Calculated properties

Q: What does PBEsol on r2SCAN+rVV10 geometries give for a substrate-free HfO₂ film with a thickness of 8 cation layers, cut parallel to the (110) plane of the polar Pca21 crystal (top and bottom surfaces each with 5 adsorbed H₂O per 36 Å² cell, polar direction c) (remark: not checked against measurements)?
A: The formation energy relative to monoclinic P21/c bulk and gas-phase H₂O at 0 K is -226.5 meV per cation and the ΔE_bulk of the parent phase relative to the m-phase (P21/c) is 60.0 meV per cation.

Task: estimate the HSE06 on r2SCAN+rVV10 geometries result for a substrate-free ZrO₂ film with a thickness of 8 cation layers, cut parallel to the (010) plane of the polar Pca21 crystal (top and bottom surfaces each with 2 adsorbed H₂O per 27 Å² cell, polar direction c) (remark: not checked against measurements).
Answer: formation energy relative to monoclinic P21/c bulk and gas-phase H₂O at 0 K 51.0 meV per cation and ΔE_bulk of the parent phase relative to the m-phase (P21/c) 62.7 meV per cation

Q: What does r2SCAN+rVV10 give for an unsupported 2-cation-layer Hf₀.₅Zr₀.₅O₂ (110) slab cleaved from the tetragonal P42/nmc phase (Miller indices referred to a 3.6 × 3.6 × 5.2 Å cell, alternating Hf and Zr planes, 2 H₂O adsorbed per 26 Å² cell on each surface) (remark: not checked against measurements)?
A: The formation energy relative to monoclinic P21/c bulk and gas-phase H₂O at 0 K is -97.4 meV per cation and the ΔE_bulk of the parent phase relative to the m-phase (P21/c) is 94.9 meV per cation.